r²SCAN with HSE06 band edges gives a chlorine atom occupying a sulfur lattice site in tetragonal Zn3P2S8 (space group No. 118) (site 8i at 0.03 0.24 0.37) (remark: further charges may be stable) a FWHM at 300 K of the luminescence from electron capture by a centre of charge 0 of 0.58 eV. r2SCAN predicts that the (001) monoclinic Ga2Ag2TeS3 surface (space group No. 5) (Ag-terminated, with Te beneath, from the bulk band edges) has an E_vac − E_VBM of 5.5 eV. r²SCAN with HSE06 band edges gives an oxygen atom occupying a phosphorus lattice site in monoclinic YP5 (space group No. 11) (site 4f at 0.29 0.53 0.4) a number of unpaired electrons in the +1 charge state of 0.00 and a number of unpaired electrons in the 0 charge state of 1. r2SCAN predicts that Mg on Hf's site next to Mg on Hf's site in HfO2 (space group Pca21) (remark: Mg_Hf–Mg_Hf(-4) may not be converged) has a binding energy of the complex ((Mg(Hf)–Mg(Hf)) (q = -4) formed from Mg(Hf) (q = -2) + Mg(Hf) (q = -2), positive if bound) of -0.66 eV. r²SCAN+rVV10 gives the (110) surface of MgSnSb2 (space group I-42d) (ending in MgSnSb2 over MgSnSb2, from the bulk band edges) an E_vac − E_VBM of 5.0 eV. r2SCAN predicts that a disordered solid solution of Mg0.631Sn0.369O (space group No. 225) (remark: The cell didn't keep the structure that is given, since its atoms moved up to 1.9 Å from their sites and it was strained by 4%, so its values are those of a distorted form; The semilocal gap was 0.11 eV narrower at other k-points than at the end members' valleys, so the gap is too wide by about that) has an E_mix of 15.0 meV per atom, a regular-solution coefficient of the mixing energy of 0.128 eV per shared site, a theoretical density of 4.74 g cm⁻³ and a departure of the cell volume from Vegard's law (positive if larger) of 13.8 %. r²SCAN with HSE06 band edges gives Li on Sr's site in Sr(SCN)2 (space group C2/c) (remark: further charges may be stable) a number of unpaired electrons in the 0 charge state of 1 and a number of unpaired electrons in the -1 charge state of 0.00. r2SCAN gives a random alloy of ZnGe0.107Si0.893As2 (space group I-42d) an E_mix of 0.4 meV per atom, a regular-solution coefficient of the mixing energy of 0.018 eV per shared site, a theoretical density of 4.77 g cm⁻³ and a departure of the cell volume from Vegard's law (positive if larger) of 0.0 %. r2SCAN gives a neutral missing zinc atom in orthorhombic ZnCa2AsP (space group No. 36) (Zn-rich) an energy of formation of 2.2 eV. HSE06 predicts that the (101) tetragonal CdCuAgSiSe4 surface (space group No. 82) (terminated by a half-occupied layer of Cd, with Se beneath, from the bulk band edges) has an E_vac − E_VBM of 5.7 eV. r²SCAN+rVV10 gives triclinic VPS4 (space group No. 2) a magnetization M of 0.0 Bohr magnetons per atom. r²SCAN with HSE06 band edges gives a bromine atom occupying a selenium lattice site in pyrite-type FeSe2 a (+/0) CTL above the VBM of 1.48 eV and a (+/0) CTL below the CBM of 0.10 eV. r²SCAN+U predicts that monoclinic VSrO3 (space group No. 11) has a ΔE_f of -2.9 eV atom⁻¹. r2SCAN gives the (010) surface of Ni4Sn3Sb (space group Pmm2) (ending in half a plane of Ni over SnSb and, on the other side, ending in half a plane of Ni over 2 Sn) an avg. surface energy γ_s of 1.74 J/m2 and an average of the principal surface stresses (mean of both faces, tension positive) of 1.2 N/m. DD-RSH-CAM gives a missing neodymium atom in tetragonal Bi2NdO4Br (space group No. 123) (remark: further charges may be stable; 4f levels left out) a (3+/2+) CTL above the VBM of 0.06 eV, a (3+/2+) CTL below the CBM of 2.61 eV, a (2+/+) CTL above the VBM of 1.22 eV, a (2+/+) CTL below the CBM of 1.45 eV, a (+/3-) CTL above the VBM of 1.33 eV and a (+/3-) CTL below the CBM of 1.35 eV. r²SCAN with HSE06 band edges predicts that a chlorine atom occupying an oxygen lattice site in monoclinic Pd5Sr6O15 (space group No. 5) (site 4c at 0.14 0.85 0.85) (remark: further charges may be stable) has a 300 K emission peak width (FWHM) for capture of a VBM hole by the 0 charge state of 0.52 eV. r²SCAN with HSE06 band edges predicts that a missing tantalum atom in orthorhombic Ta3N5 (site 4c at 0 0.2 0.25) has a zero-phonon line for hole capture in charge state 0 of 1.39 eV, a Franck–Condon relaxation energy on hole trapping by the 0 charge state of 0.47 eV, an average phonon energy for hole capture in charge state 0 of 121 meV, a classical energy barrier for hole capture by multiphonon emission at charge 0 of 0.44 eV, a luminescence peak if a centre of charge 0 captures a hole radiatively of 0.91 eV and a 300 K emission peak width (FWHM) for capture of a VBM hole by the 0 charge state of 0.57 eV. r²SCAN+rVV10 predicts that the (001) tetragonal SnSr3S4 surface (space group No. 139) (SrSnS2-terminated, with Sr2S2 beneath, from the bulk band edges) has an E_vac − E_VBM of 4.0 eV. r²SCAN with HSE06 band edges predicts that interstitial H in Ba3SrSb2O9 (space group P-1) (in the growth that favours it most) has a defect formation enthalpy with the Fermi energy at midgap of 0.38 eV. r²SCAN+rVV10 with HSE06 band edges gives an oxygen atom occupying a bromine lattice site in tetragonal ThNBr (space group No. 129) (in the growth that favours it most) a defect formation energy at the valence band maximum (q = +1) of 2.01 eV and a defect formation energy at the valence band maximum (q = -1) of 4.14 eV. r2SCAN predicts that the (110) surface of ZnScRhO4 (space group Imma) (ending in half a plane of Zn over 2 O, from the bulk band edges) has an E_vac − E_VBM of 4.5 eV. r2SCAN predicts that the (001) tetragonal Ir3Fe surface (space group No. 139) (terminated by 2 Ir, with FeIr beneath) has a vacuum work function of 5.3 eV. r²SCAN+rVV10 with HSE06 band edges predicts that a chlorine atom occupying an oxygen lattice site in α-MoO3 (site 4c at 0.23 0.25 0.03) (remark: further charges may be stable) has a (+/0) CTL above the VBM of 2.13 eV and a (+/0) CTL below the CBM of 1.15 eV. HSE06 predicts that the complex formed by an oxygen self-interstitial and a germanium atom occupying a zirconium lattice site in monoclinic ZrO2 (space group No. 14) has a (2-/4-) CTL above the VBM of 4.00 eV and a (2-/4-) CTL below the CBM of 1.21 eV.